1. LaLuAl2O6 (P4/mmm), at 5 GPa: r2SCAN calculated band gap 3.76 eV